DFT results

We ran RPBE on cubic perovskite BaIrO3 and found that its formation energy per atom is -1.50 eV/atom. When Na3Ag2F5 (sodium silver fluoride) [Immm] (uniaxial [001] strain of -1%) is calculated with DFT (PBE), the maximum first-shell bond length around sodium is 2.445 Å and the average transverse strain is 0.378 %. When BaAuInAs2 (barium gold indium arsenide) [P3m1] (uniaxial [0001] strain of -3%) is calculated with rev-vdW-DF2, the strain energy per atom is 4.610 meV/atom and the uniaxial stress (+ tensile, − compressive) is -1.748 GPa. When intermetallic WPb2 [P6422] is calculated with DFT (PBE), the formation energy per atom is 1.06 eV/atom. When Al3P2As [P3m1] is calculated with revPBE+D3(BJ), the directional harmonic mean hole mass ⟨1/m_h*⟩⁻¹ is 0.321 m_0, the Voigt–Reuss–Hill shear modulus is 45.41 GPa, the VRH-averaged elastic modulus E is 115.8 GPa, the C11 is 155.5 GPa and the C12 is 55.52 GPa. When Lu2TaNbO8 (lutetium tantalum niobium oxide) [P2] (uniaxial [100] strain of -0.75%) is calculated with MACE-MPA-0+D3(BJ) (machine-learned potential), the average volume per atom is 11.8 Å³/atom. In the lab, CdIn2S4 (Fd-3m) shows a smallest direct gap of 2.47 eV (300 K, photovoltaic effect). We ran DFT (r2SCAN) on CdIn2S4 (cadmium indium sulfide) [Fd-3m] and found that its calculated direct gap E_g,dir is 1.683 eV. We ran rev-vdW-DF2 on Ge2SbGaS5 [P3m1] (remark: doubtful: the gap is so narrow that the bands may be inverted) and found that its average electron effective mass is 0.27 m_0. We ran DFT (PBE) on H4PF [P63mc] and found that its average volume per atom is 16.2 Å³/atom. When MgHg2ZnSe4 (magnesium mercury zinc selenide) [Pmm2] is calculated with DFT (PBEsol), the average volume per atom is 26.5 Å³/atom. When PrLaMn4Si4 (praseodymium lanthanum manganese silicide) [P4/mmm] is calculated with DFT (PBE), the average volume per atom is 16.9 Å³/atom. When CsRbI2 [P4/mmm] is calculated with SevenNet-l3i5+D3(BJ) (machine-learned potential), the C44 is 6.36 GPa, the isotropic Poisson ratio (VRH) is 0.283, the v_L (polycrystal) is 2.292 km s⁻¹, the isotropic aggregate V_S is 1.261 km s⁻¹ and the Θ_D (elastic) is 117.7 K. We ran DFT (PBE) on Al4AsSb3 [Cm] and found that its directional harmonic mean hole mass ⟨1/m_h*⟩⁻¹ is 0.180 m_0. When Mo4As3P [C2] (biaxial ε_∥ = +1%, (100) plane) is calculated with PET-OMat-S (machine-learned potential), the average volume per atom is 16.1 Å³/atom. We ran MACE-MPA-0 (machine-learned potential) on HfTi3Si4 [Pmn21] (Pmn21 order with 40% unlike pairs) and found that its average volume per atom is 15.4 Å³/atom. When CrMnB8 (chromium manganese boride) [C2/m] (+2.4% axial strain along [100] at fixed cross-section) is calculated with DFT (PBE), the magnetic moment is 0.06 μB/atom. We ran MACE-MPA-0 (machine-learned potential) on AuSbO2 [R-3m] and found that its average volume per atom is 17.7 Å³/atom. We ran DFT (PBEsol) on PbZn2PBi [P4mm] and found that its calculated band gap is 0.00 eV. We ran SevenNet-0 (machine-learned potential) on HfZrN2 [Pmmn] (+2% biaxial strain in the (001) plane, other dimensions held) and found that its strain energy per atom is 17.33 meV/atom and its mean in-plane stress (negative in compression) is 11.11 GPa. We ran DFT (PBE) on ZrCo3Si7 (zirconium cobalt silicide) [R-3c] and found that its largest atomic spin magnetic moment is 0.000 Bohr magnetons. When Zr2SnC MAX phase [P63/mmc] is calculated with revTPSS, the DOS near E_F (about ±0.2 eV) is 0.398 states/eV per atom. We ran DFT (PBEsol) on Ba2SbTaO6 [R-3] and found that its formation energy per atom is -2.59 eV/atom. When intermetallic Zr2FeAu3 [R-3m] is calculated with WC (remark: doubtful), the DOS near E_F (about ±0.2 eV) is 0.983 states/eV per atom. When CuAu-ordered Ga2PAs (biaxial ε_∥ = -3%, (001) plane) is calculated with DFT (PBEsol) (remark: without LO-TO splitting), the highest optical phonon frequency at Γ is 360 cm^-1.